formula & case & functional & remark & formation energy of the added O (relative to O2 at 0 K, uncorrected) [eV] \\
\hline
a shorted capacitor of polar (Pca21) Hf0.5Zr0.5O2 (001) between Ti-ended TiN(111) electrodes & 8 cation planes thick, ordered alloy, rock-salt TiN strained to fit the film, abrupt single-domain model, polarization counted from cubic fluorite, polarized from bottom to top, with one added O atom between cation planes 3 and 4 from the bottom, one per 79 Å², neutral cell & spin-polarized r2SCAN+rVV10 on geometries relaxed without spin & not checked against measurements; the film became distorted at an interface & -3.14 \\